DFT results

[LDA] barium palladium oxide (Ba2PdO3) [Immm, No. 71]: average DOS within approximately ±0.4 eV of the Fermi level = 0.234 states/eV per atom